Computed values

With DFT-PBEsol, we obtain for tetragonal CdSiAsP [P-4, #81] (2 + 2 superlattice) a mean atomic volume of 22.3 Å^3/atom.

With DFT-PBEsol, we obtain for tetragonal Y3PAs2 [I4/mmm, #139] a mean atomic volume of 23.2 Å^3/atom.

With SevenNet-l3i5 (machine-learned potential), we obtain for MoPt2Co [Cmcm] a mean atomic volume of 14.3 Å^3/atom.

Calculations on monoclinic PNBrCl [Cm, #8] (1 + 1 superlattice) with HSE06+D3 yield a mean atomic volume of 26.8 Å^3/atom.

Calculations on tetragonal ordered ZrNbAl0.5Ga0.5 [P4/nmm, #129] (2 + 2 superlattice) with SG4 yield a mean atomic volume of 18.7 Å^3/atom.

Calculations on SnZnTe2 [P63mc] with DFT (LDA) yield a mean atomic volume of 31.2 Å^3/atom.

With DFT-PBEsol, we obtain for orthorhombic Al4Ru6WTi [Pmmm, #47] (1 + 1 superlattice) a mean atomic volume of 13.7 Å^3/atom.

Calculations on tetragonal ordered NdIn0.5Al0.5 [P4/mmm, #123] with DFT-r2SCAN yield a mean atomic volume of 27.8 Å^3/atom.